amorphous Al2O3 surface bearing 7.2 OH groups per nm², reaction SiH3Cl → SiH3* + Cl*, cell footprint 1.11 nm² by r2SCAN+rVV10 (remark: one patch of a glass that a learned potential made; the slab has a lower form) => Bader charge on the reacting Al atom in the transition state 2.59 e, Bader charge on the reacting O atom in the transition state -1.49 e, Bader charge on the reacting Si atom in the transition state 2.89 e, Bader charge on the reacting Cl atom in the transition state -0.79 e